{"compound": "In5La3O12", "space_group": "No. 230", "system": "wavelength: 213, thickness: 1200, diameter: 40, bias: 3, gap: HSE06, bands: semilocal", "method": "a photodiode's simulation (drift-diffusion, with HSE06's gap and AMSET on r²SCAN's bands)", "photodiode cut-off frequency [GHz]": 11.73, "QE (λ = 213 nm) [%]": 100, "efficiency-bandwidth product [GHz]": 11.73, "photodiode saturation current density [A/cm²]": 1635.0}
{"compound": "Te5Ti", "space_group": "No. 63", "method": "r²SCAN+D4", "theoretical electronic band gap [eV]": 0.00}